Formula	Space group	Case	Functional	O vibrational energy ħω (lowest of three modes, frozen host lattice) [meV]	ħω_2 of O in the frozen host (ω_1 ≤ ω_2 ≤ ω_3) [meV]	ħω_max of the three O modes (fixed host) [meV]
NbSi2	P6222	O trapped at a vacancy of Si, O next to 1 Si	DFT (r2SCAN)	35	46	69